First-principles data

formula	case	method	remark	calculated average energy above E_v of the dopant-induced gap band in the minority-spin channel [eV]	calculated minimum energy E_min of the impurity-derived minority-spin gap states (vs. VBM) [eV]	calculated upper limit of the minority-spin band of impurity gap states above the valence-band maximum (VBM) [eV]	electron filling of the in-gap impurity band (minority spin) [%]	projection of the spin-down (minority) in-gap impurity band onto the Sn atom [%]	degree of localisation of the minority-spin in-gap impurity band on the atoms neighbouring Sn [%]
AlN (P63mc) with Sn on 2.78% of the Al sites (1.3×10²¹ cm⁻³)	periodic array of neutral dopants, at the undoped r2SCAN lattice, no spin-orbit coupling	r2SCAN	not checked against measurements	4.50	4.20	4.62	0.0	29	50